Simulation summary

* PdIn [Pm-3m], +3% biaxial strain in the (001) plane: LAK minimum optical phonon frequency ω_min at the Γ point (imaginary modes negative) 114.7 cm-1
* Al2S3 [P-3m1]: PBE+D3(BJ) minimum optical phonon frequency ω_min at the Γ point (imaginary modes negative) -113.0 cm-1, average ε∞ 6.350, polarization-averaged long-wavelength refractive index 2.520
* hexagonal HfN2Nb [P-6m2], lattice fixed to that of HfMoN2: SevenNet-0 (machine-learned potential) minimum optical phonon frequency ω_min at the Γ point (imaginary modes negative) 145.8 cm-1
* AlN, nanosheet, +0.8% equibiaxial in-plane strain: DFT-PBE minimum optical phonon frequency ω_min at the Γ point (imaginary modes negative) 413.8 cm-1